{"formula": "Hf3TiN5", "sg": "C2/m", "xc": "r2SCAN", "formation energy [eV atom⁻¹]": -1.87}
{"formula": "Sr2SbF", "sg": "Pmmn", "xc": "r2SCAN", "formation energy [eV atom⁻¹]": -2.32}
{"formula": "Na(H2S)(SeH)", "sg": "C2/m", "xc": "r2SCAN+rVV10", "formation energy [eV atom⁻¹]": -0.39}
{"formula": "GaNbO3", "sg": "P21/m", "xc": "r2SCAN", "formation energy [eV atom⁻¹]": -2.21}
{"formula": "BaSn2AsN", "sg": "Pc", "xc": "r2SCAN", "formation energy [eV atom⁻¹]": -0.42}
{"formula": "La12Ni6Au", "sg": "Im-3", "xc": "r2SCAN", "formation energy [eV atom⁻¹]": -0.29}
{"formula": "Ag2InSbO6", "sg": "P-1", "xc": "r2SCAN+rVV10", "formation energy [eV atom⁻¹]": -1.12}
{"formula": "Ca2ZrO3", "sg": "P1", "xc": "r2SCAN", "formation energy [eV atom⁻¹]": -3.04}
{"formula": "Bi2NiS4", "sg": "C2/m", "xc": "r2SCAN+rVV10", "formation energy [eV atom⁻¹]": -0.44}
{"formula": "TaV3Ru4", "sg": "Im-3m", "xc": "r2SCAN", "formation energy [eV atom⁻¹]": -0.31}
{"formula": "TiTa2Fe4IrSn3", "sg": "I-4m2", "xc": "r2SCAN", "formation energy [eV atom⁻¹]": -0.15}
{"formula": "RuWO6", "sg": "P21/c", "xc": "r2SCAN+rVV10", "formation energy [eV atom⁻¹]": -1.53}
{"formula": "Li3Al3H4", "sg": "R-3m", "case": "NSP calculation", "xc": "r2SCAN+rVV10", "formation energy [eV atom⁻¹]": -0.23}
{"formula": "CrMn4B3", "sg": "I4/mcm", "xc": "r2SCAN", "formation energy [eV atom⁻¹]": -0.29}
{"formula": "Li2CdGe", "sg": "Fm-3m", "xc": "r2SCAN", "formation energy [eV atom⁻¹]": -0.25}
{"formula": "Mg4CdZnNiO7", "sg": "R3m", "xc": "r2SCAN+U", "formation energy [eV atom⁻¹]": -2.31}